Computed values

## ScIrB4 (Cmmm, No. 65)
r2SCAN meta-GGA results
formation energy: -0.63 eV/atom

## SrGeTeO6 (P312, No. 149)
r2SCAN+rVV10 results
formation energy: -2.03 eV/atom

## Ba2AgInTe4 (I-42m, No. 121)
r2SCAN meta-GGA results
formation energy: -1.19 eV/atom

## Y3ThP4 (Pm-3m, No. 221)
r2SCAN meta-GGA results
formation energy: -1.85 eV/atom

## InAlI4 (I-42m)
HSE06+D3 results
formation energy: -0.64 eV/atom

## NiIn2 (Cmcm, No. 63)
r2SCAN meta-GGA results
formation energy: -0.18 eV/atom

## LaThRu2 (Pm-3m, No. 221)
r2SCAN+rVV10 results
formation energy: -0.23 eV/atom

## anti-K2NiF4-type Ba4Bi2O
r2SCAN+rVV10 results
formation energy: -1.73 eV/atom

## LaRu (Pm-3m, No. 221), treated as non-magnetic
DFT (PBE) results
formation energy: -0.02 eV/atom

## NdNiSn2 (Cmmm, No. 65)
r2SCAN meta-GGA results
formation energy: -0.60 eV/atom

## RaNi12B6 (R-3m)
r2SCAN meta-GGA results
formation energy: -0.28 eV/atom

## LaNiGa2 (Cmcm, No. 63)
DFT (PBEsol) results
formation energy: -0.63 eV/atom

## Pb3Sn (Pm-3m, No. 221)
r2SCAN+rVV10 results
formation energy: 0.06 eV/atom

## ZrGa2 (P4/nmm, No. 129)
r2SCAN meta-GGA results
formation energy: -0.51 eV/atom

## CeIr2Zn2 (I4/mmm, No. 139)
r2SCAN meta-GGA results
formation energy: -0.50 eV/atom

## Ag2HfCl6 (P-31m, No. 162)
r2SCAN+rVV10 results
formation energy: -1.51 eV/atom

## W5Si3 (pentatungsten trisilicide) (I4/mcm, No. 140)
r2SCAN meta-GGA results
formation energy: -0.16 eV/atom
experiment: formation enthalpy = -195 kJ/mol (tetragonal, 298 K)

## cotunnite-type SrH2 (Pnma)
r2SCAN meta-GGA results
formation energy: -0.66 eV/atom
experiment: formation enthalpy = -42.3 kcal/mol (distorted PbCl2 type)

## maslovite (BiPtTe)
r2SCAN meta-GGA results
formation energy: -0.36 eV/atom

## RbLuSe2 (R-3m)
r2SCAN+rVV10 results
formation energy: -1.97 eV/atom

## SrCa2(O2)3 (C2/c)
r2SCAN+rVV10 results
formation energy: -2.18 eV/atom

## L21 Ni2HfGa
r2SCAN meta-GGA results
formation energy: -0.55 eV/atom

## Zr12P13Se11 (Pmm2, No. 25)
r2SCAN+rVV10 results
formation energy: -1.28 eV/atom

## La2RuPt (Pm-3m, No. 221)
r2SCAN meta-GGA results
formation energy: -0.63 eV/atom